[r2SCAN+SOC] NaCl-type thorium monosulphide, (110)-oriented surface, 10.0 Å thick film: electronic density of states near the Fermi level (within about 0.2 eV) = 0.869 states/eV per atom
[rSCAN] AuAg₉InBi (Amm2): electronic density of states near the Fermi level (within about 0.4 eV) = 0.270 states/eV per atom